First-principles data

r²SCAN run on near-interfacial (V_O + 2 F) defect in the a-Al2O3/bixbyite In2O3(001) heterostructure, in the amorphous Al2O3, 1.9 Å away from interface 1 (remark: one site in one model; includes a wider rearrangement of the stack; a lower structure may be missing; not checked against measurements) finished: binding energy (positive if bound) relative to 2 separate atoms of interstitial F 5.2 Å into the amorphous Al2O3 (Fermi level at the VBM of bixbyite In2O3) = 1.03 eV, binding energy (positive if bound) relative to 2 separate atoms of interstitial F 5.2 Å into the amorphous Al2O3 (Fermi level at mid-gap of bixbyite In2O3) = 1.03 eV, binding energy (positive if bound) relative to 2 separate atoms of interstitial F 5.2 Å into the amorphous Al2O3 (Fermi level at the CBM of bixbyite In2O3) = 1.03 eV